FrRb2Ag3P2 (No. 166)
functional: HSE06 hybrid DFT
crystal density: 5.290 g/cm³
avg. NN distance rNN: 2.901 Å
cell length a: 6.292 Å
c-axis lattice parameter: 21.41 Å
⟨d⟩ from the P site to its 3 NNs: 2.455 Å

Hf2TaSe3Te3 (P3m1), -3% biaxial strain in the (0001) plane
functional: r2SCAN+D3(BJ)
electronic density of states near the Fermi level (within about 0.2 eV): 0.404 states/eV per atom
elastic strain energy: 19.61 meV/atom
average in-plane stress (σxx + σyy)/2 (tensile > 0): -4.080 GPa

titanium monocarbide (TiC) (No. 187)
functional: MACE-MPA-0 (machine-learned potential)
lowest zone-centre optic mode frequency (negative when imaginary): 360.9 cm^-1

wurtzite MgSe (P63mc)
functional: r2SCAN meta-GGA
cell length a: 4.216 Å
c-axis lattice parameter: 6.805 Å
crystal density: 3.274 g/cm³
avg. NN distance rNN: 2.570 Å
average distance from Se to its 4 nearest neighbors: 2.572 Å
observed: a = 4.145, c = 6.723 Å (hexagonal); MgSe (phase not stated): density = 4.21 g/cm³

Lu2AsBi (No. 166), +2.4% biaxial strain in the (0001) plane
functional: HISS
lowest zone-centre optic mode frequency (negative when imaginary): 80.13 cm^-1

HfCuAl (P-6m2)
functional: DFT (PBEsol)
remark: without LO-TO splitting
highest optical phonon frequency at Γ: 355 cm^-1

ordered In0.5Ga0.5Se0.5S0.25Te0.25 (No. 8)
functional: r2SCAN meta-GGA
remark: doubtful: it includes the strain energy of another functional's geometry
In2Ga2Se3Te–In2Ga2S3Te mixing energy (Cm endmembers as reference): 10.02 meV/atom

CsSnFBr2 (No. 11), at 1.5 GPa
functional: HSE03+SOC
remark: without LO-TO splitting
highest optical phonon frequency at Γ: 445 cm^-1